Simulation summary

1. WPt5Zn4 (space group P4/mmm), (101) surface, 8.3 Å film: PBEsol surface energy 2.08 J/m²
2. TaAs2, film, in (101) orientation,, about 10 Å thick, with P for the outermost As: HSE06 density of states within about 0.2 eV of the Fermi level 0.353 states/eV per atom
3. La2ScZrAs4 (space group P2/m), neutral vacant La site (site 2 of 2), 32-atom cell: r2SCAN density of states within about 0.4 eV of the Fermi level 0.177 states/eV per atom
4. Ag6Al5 (space group Cm), Pb dopant on an Al site (next to 4 Ag and 8 Al), 1 in 15: r2SCAN substitution energy 1.27 eV
5. AuCu (space group Pm-3m), Cd dopant on an Au site, 1 in 16: HSE06 density of states within about 0.4 eV of the Fermi level 0.230 states/eV per atom
6. ordered Mg0.5Zn0.5Se (space group Pmc2_1), (010) facet, 21.3 Å film: r2SCAN+D3(BJ)+SOC electron affinity 3.58 eV
7. Ta2Ru (space group P4/mmm), (101) facet, 12.1 Å film: HSE06 calculated band gap 0.00 eV
8. PdNi4, film, in (110) orientation,, about 8 Å thick ({210} on the underlying cubic axes), with Fe for the outermost Ni: PBEsol work function 4.04 eV
9. FeRhPd (space group P4/nmm), (110) facet, 5.7 Å film: r2SCAN density of states within about 0.2 eV of the Fermi level 0.929 states/eV per atom, spin polarisation near the Fermi level -27.01 %, largest spin moment on one atom 3.345 μB
10. L12 FePd3 (space group Pm-3m), Pb dopant on a Pd site, 1 in 24: PBEsol+DMFT largest lasting moment of a d shell in the paramagnet 3.002 μB, largest instantaneous moment of a d shell 3.108 μB
11. Sc2IrPt (space group P4/mmm), (110) surface, 4.5 Å film: HISS work function 3.69 eV
12. Pt2ZnAu (space group C2/c): LDA (remark: doubtful: it includes the strain energy of another functional's geometry) energy of mixing from PtZn and PtAu in the Pmmn structure -16.81 meV/atom
13. CaPtPdGa2 (space group I-4m2), neutral vacant Pd site, 25-atom cell: r2SCAN mean outward shift of the defect site's first shell of neighbours -0.356 Å, largest shift of a host atom 0.364 Å
14. ordered In0.5Ga1.5NAs (space group Cm): PBEsol calculated band gap 0.00 eV
15. K3LiIrO4 (space group C2/c), neutral vacant Li site, 36-atom cell, from the pure elements: r2SCAN formation energy 3.32 eV
16. Pb7S4Se3 (space group P1): HISS+SOC calculated widest gap near the Fermi level 0.390 eV, calculated gap between filled and empty levels 0.390 eV
17. MgY2Ni (space group P4/mmm): r2SCAN lattice constant a 3.452 Å, lattice constant c 7.891 Å
18. Zr4CuN2 (space group P2_1/m), neutral vacant Zr site (3-fold site), 28-atom cell: r2SCAN mean outward shift of the defect site's first shell of neighbours 0.116 Å, largest shift of a host atom 0.153 Å
19. Hf4AlC2Sb (space group P-6m2), Bi dopant on a Sb site, 1 in 4: r2SCAN density of states within about 0.4 eV of the Fermi level 0.347 states/eV per atom
20. Sn3Ge3Si (space group Cm), In dopant on a Sn site (site 5 of 6), 1 in 18: optB88-vdW (remark: doubtful: it includes the strain energy of another functional's geometry) substitution energy 0.15 eV
21. Sc3RhPt3 (space group R-3), Fe dopant on a Rh site (14-fold site), 1 in 4: HSE06 density of states within about 0.4 eV of the Fermi level 0.452 states/eV per atom, spin polarisation near the Fermi level -2.13 %, net spin moment of the cell 3.742 μB, largest spin moment on one atom 3.644 μB
22. NiAg2Cu5 (space group Pmmm): r2SCAN lattice constant a 2.682 Å, lattice constant b 5.301 Å, lattice constant c 7.219 Å
23. Hf3CP (space group Cmcm): HSE12s density of states within about 0.4 eV of the Fermi level 0.302 states/eV per atom
24. AcOBr (space group P4/nmm): TASK calculated band gap 6.01 eV